## initially bare TiN(100), after adsorbing 1.4 Cl per nm², 0.71 nm² cell
r2SCAN+rVV10 results
remark: from a provisional projection
mean ICOHP per Cl-Ti bond, added Cl with 1 Ti neighbors: -3.92 eV
⟨ICOBI⟩(Cl–Ti), added Cl, CN_Ti = 1: 0.70